Calculated properties

DD-r2SCAN gives N on O's site in ZrSiO4 (I41/amd) (net spin 1 μB at charge +2 and 0 μB at charge +1, in a metastable form at charge +2) (remark: one charge is never the lowest (negative U); the same atoms are lower as another defect; such values missed their lab check) a vertical luminescence energy for conduction-band electron capture, initial defect charge +2 of 4.47 eV, a vertical absorption energy for exciting an electron from the defect at charge +1 to the conduction band of 7.42 eV, a vertical transition energy for radiative hole capture, initial charge state +1 of 0.26 eV and a vertical hole photoionization energy of the defect in charge state +2 of 3.21 eV. ωB97X-D3(BJ) predicts that the reactant complex (RC) for the ligand-exchange reaction SnH$_3$Cl + AlH$_3$ → SnH$_4$ + AlH$_2$Cl in the gas phase (singlet) has a length of the Sn–Cl bond that is cleaved in the reaction of 2.40 angstrom, a MBO(Sn–Cl) for the bond broken during the reaction of 0.72, a length of the Al–H bond that is cleaved in the reaction of 1.61 angstrom, a MBO(Al–H) for the bond broken during the reaction of 0.84, a r(Sn–H) for the bond made in the reaction of 2.72 angstrom and a MBO(Sn–H) for the bond formed during the reaction of 0.10.